crystal & space group & system & method & remark & result \\
\hline
Pd substituting for Ta in amorphous Cu$_{50}$Ta$_{50}$ & - & mean over sites & RPBE on r2SCAN geometries & the same calculation in r2SCAN missed its lab check; a learned potential made the glass; only 2 sites gave a value; sites were chosen for an easy hop of the host's atom & vacancy-assisted diffusion activation energy measured from the Ta self-diffusion value (difference of migration barriers, less the binding to the vacancy) 0.27 eV \\
the gas-phase protolysis Al(CH3)ClI + HI → AlClI2 + CH4 & - & - & CCSD(T)//ωB97X-D3(BJ) & the same calculation in ωB97M-V missed its lab check on activation energies; its basis overbinds saddles with such heavy atoms, so the barrier is probably too low & ΔH‡ (298 K, singlet path, vs. separated reactants) 24.5 kJ mol⁻¹ \\
fluorite CaF$_2$ & - & oxygen–oxygen complex (O$_{F}$–O$_{F}$), charge 0, D2h symmetry, local vibrational mode: the 3rd highest of 3 & r2SCAN & may lie within the host's longitudinal optical band & modal KE fraction on the other defect O 0.46; mode kinetic energy fraction on one of the two defect O atoms 0.42; squared amplitude of the normalized mass-weighted eigenvector on a Ca atom 2.24 Å from the defect O 0.02; squared amplitude of the normalized mass-weighted eigenvector on a Ca atom 2.25 Å from the defect O 0.02; vibration angle from a ⟨110⟩ direction for the other defect O atom 0 deg \\
Mo replacing Ti at the (131) twin boundary in C54-phase TiSi$_2$ & - & substituting for Ti 2.6 Å from the boundary plane, one solute atom per 0.73 nm², with a the shortest axis and c the longest & r2SCAN & not checked against measurements & energy of the segregated solute minus that of the solute on a substitutional site in bulk TiSi$_2$ 0.29 eV \\
amorphous indium-gallium oxide (3:1 In:Ga) & - & Ga atom (with a share of the trapped electrons; neighbours O at 1.88, 1.90 and 1.95 Å; nearest metal In at 2.61 Å; 2.33 Å from the defect) at interstitial H (charge -1; as a hydroxyl; nearest metals Ga at 2.3 Å, In at 2.4 Å, Ga at 2.6 Å, In at 2.6 Å and In at 3.4 Å) & r2SCAN & a learned potential made the glass; it may ionize in a larger cell; metals trap two of the electrons, and in HSE06 such forms are almost never as stable as charge +1 & additional s electron count in the atom's sphere compared with its defect-free value 0.17 \\
otherwise hydrogen-terminated diamond(111) & - & reaction H(g) + SiH2Cl* → SiH2* + HCl(g) (abstraction by a radical) at a surface C atom, a neighbouring C bears H, 0.88 nm² cell & transition-state theory on rev-vdW-DF2//r2SCAN+rVV10 & r2SCAN+rVV10 missed its lab check on barriers & log₁₀ of the rate of crossing the barrier from the gas, per free site, in s⁻¹, at p = 1 Torr and T = 700 °C 4.5; log₁₀ of the rate of crossing the barrier from the gas, per free site, in s⁻¹, at p = 1 Torr and T = 900 °C 4.7; log₁₀ of the rate of crossing the barrier from the gas, per free site, in s⁻¹, at p = 1 Torr and T = 1100 °C 4.8 \\
Y solute at the Σ19 (116)/[1-10] symmetrical tilt grain boundary of bcc Mo & - & one solute atom per 0.61 nm² & r2SCAN & only its sign was checked against measurements & Rice-Wang change in work of separation per solute atom, solute left in its as-cleaved position (negative if embrittling) 0.21 eV; change in work of separation per unit area (solute left in its as-cleaved position) 0.05 J/m² \\
alpha-cristobalite SiO$_2$ (101) surface carrying 4.9 × 10¹⁴ single silanols/cm² & - & band of the Hf-O stretch of OH bonded to Hf (mixed with the motion of the slab's own bonds; the highest in wavenumber of 3 such; one mode per cell) at the reacting site before the step Hf-O-H* + InMe3 → Hf-O-InMe2* + CH4 (earlier: HfCl4 binds at O-H and loses Cl as HCl, then H2O replaces the grafted group's Cl with OH, releasing HCl (three times)), 1.6 nm² cell & PBEsol & not checked against measurements; less sure, as it couples to atoms that were held & IR intensity per cell from the dynamic dipole normal to the surface 63 km/mol \\
a single Re adatom on bare NiSi(010), in the setting Pnma, whose b is the shortest axis & - & including any reaction with the surface & RPBE & the same calculation in r2SCAN+rVV10 missed its lab check; it reacts with the surface, and a lower structure may well be missing; the thin slab distorts; the surface is metastable, as it has a lower form & energy gain on adsorption of an isolated atom, E(slab) + E(free atom) − E(adatom/slab) 6.17 eV \\
In4AsP3 & P-43m & interstitial Pt, an ordered alloy & HSE06 & a lower state may be missing; this method missed its lab check & highest stable charge state 1 e; lowest stable charge state 0.00 e \\
Zn substituting for Al at the coincidence interface of Al-terminated θ-CuAl2(001) with TiN(001) & - & one solute atom per 0.72 nm², matched at 1:4 surface cells, rotated by 0°, TiN strained by 0.3% and 0.3% & PBEsol & the same calculation in r2SCAN missed its lab check; an idealized interface, with no sites tried inside the TiN & solute-induced change in the work of separation per solute atom in the Rice-Wang model, solute on the TiN side after fracture (negative = embrittling) 1.75 eV \\
Fe-doped zinc-blende GaN (8.33% of cations replaced) & - & stress-free, one quasi-random Ga44Fe4N48 cell & r2SCAN & not checked against measurements; an electronic state is unsure & energy relative to the wurtzite phase 15.4 meV per formula unit \\
fluorinated (-111) surface of monoclinic HfO$_2$ with 18.3 F atoms per nm² & - & S atom (bonded to H and C, and to Hf of the surface) of intact adsorbed MeSH, coverage 0.76 per nm² & r2SCAN+rVV10 & the surface is metastable, as it has a lower form; a bond of the surface opens & sulfur–hydrogen bond length 1.34 Å; sulfur–carbon bond length 1.82 Å; adsorbate–surface S–Hf bond length 2.92 Å; height h above the top non-H atom of the adsorbate-free slab 0.7 Å \\
elementary step IrO(CHD)* → IrO* + CHD* over Ir(100) & - & chd: 1,3-cyclohexadiene & rev-vdW-DF2 & the barrier may be far too high, as the path may not begin at the reactant's lowest pose; DFT didn't follow the whole path; the saddle is mainly another motion than the bond's breaking & TS Ir···C distance (bond cleavage) 2.71 Å; ν$_{imag}$ of the transition state (magnitude, slab frozen) 113 cm⁻¹; Q$_{ads}$^TS (Bader, net) -0.59 e; ZPE(TS) − ZPE(reactant state) -0.04 eV \\
single interstitial Ru atom in a-TeO$_2$ & - & mean over cells' lowest sites & HSE06 on r2SCAN geometries & not checked against measurements; a learned potential made the glass & (4+/3+) level relative to the valence band maximum 1.41 eV; (3+/+) level relative to the valence band maximum 1.79 eV; (+/0) level relative to the valence band maximum 2.45 eV; acceptor ionization energy (0/-) 2.65 eV \\
Ba$_5$Hf$_4$O$_{13}$ (Ruddlesden-Popper) & - & stress-free, space group I4/mmm & r2SCAN+rVV10 & not checked against measurements & fractional contribution of oxygen to the valence band edge 0.99; normalised weight w_Hf at the conduction band edge 0.88; normalised weight w_Ba at the conduction band edge 0.08 \\